## orthorhombic strontium hafnate [Pnma], Ba_Sr, sublattice concentration 1/8
SCAN+rVV10 results
remark: doubtful: it includes the strain energy of another functional's geometry
ΔE_sub: 0.17 eV

## SrLaTeSe [R3m], (112̄0) surface, 8.8 Å slab
PBEsol results
work function: 2.68 eV